Calculations on the reaction Sc-O + HF → Sc-F + H-O of one molecule with one Sc-O bond in amorphous-phase Sc2O3 (at one 2.06 Å bond picked for a low transition state, with the attacked Sc bonded to 6 O, and the leaving O to 4 Sc at angles of 98°, 103° and 145° to the bond, in the product) with r²SCAN+rVV10 (remark: a learned potential made the glass; other bonds change too; the molecule falls apart with no barrier; the attacked bond doesn't fully break) yield a Bader charge of the attacked Sc of 2.11 e, a Bader charge of the leaving O of -1.34 e, a Bader charge of the molecule's F of -0.83 e and a Bader charge of the transferred H of 0.59 e.